Computed values

r2SCAN+rVV10 run on Y6FeSb2 (space group P-62m, no. 189) finished: theoretical density = 5.65 g/cm³, energy relative to competing phases = 24 meV per atom, cohesive energy per atom = 4.71 eV/atom, DOS at the Fermi level = 0.64 per eV per atom
DFT-r2SCAN run on Ba2SiS4 (space group P21/m, no. 11) finished: theoretical density = 3.74 g/cm³, energy relative to competing phases = -41 meV per atom, cohesive energy per atom = 4.82 eV/atom [measured: Ba2SiS4 (orthorhombic, Pnma): density 3.936 g/cm³ (single crystal, X-ray density)]
r2SCAN+rVV10 run on Ag2CdSiTe2Se2 (space group C2, no. 5) finished: theoretical density = 5.72 g/cm³, energy relative to competing phases = 61 meV per atom, cohesive energy per atom = 3.14 eV/atom
DFT-r2SCAN run on Sn24O47 (space group Amm2), no spin finished: theoretical density = 6.87 g/cm³, cohesive energy per atom = 4.81 eV/atom